Simulation summary

orthorhombic PdS2 was studied in r2SCAN + spin-orbit coupling (remark: The undoped crystal's own electrons and holes change the coefficient by 10 μV/K or more up to 10¹⁹ per cm³ at 300 K, up to 10²⁰ at 600 K and up to 10²⁰ at 900 K, and the second set's often at heavier doping and lower temperature too. Those values, of which some even have their sign reversed, hang on the gap, and on giving electrons and holes the same relaxation time. r2SCAN usually makes a gap too narrow. HSE06 gives these bands a gap of 0.86 eV), where its Seebeck coefficient S of the undoped material at 300 K equals -52 μV/K, its Seebeck coefficient S of the undoped material at 600 K equals -33 μV/K and its Seebeck coefficient S of the undoped material at 900 K equals -22 μV/K.